compound	system	method	remark	lower limit of log10 of the uptake rate on TiN(100) over that on SiO2 at 150 °C	log10 of the TiN(100)/SiO2 uptake rate ratio, upper limit, at 150 °C
bare TiN(100) vs. amorphous SiO2 (4.1 OH nm⁻²)	initial uptake of Hf(NO3)4 with no inhibitor, precursor supplied at 10 Pa	transition-state theory on optB88-vdW//r2SCAN+rVV10 (no better than guessing on published processes)	r2SCAN+rVV10 missed its lab check on sticking probabilities; first steps on ideal surfaces, not a film's selectivity; one patch of a glass that a learned potential made; the limits are for a further step that takes 1 s or no time; the slab has a lower form; this approach missed its lab check on selectivity; uptake on TiN(100) may be too high	0.0	1.5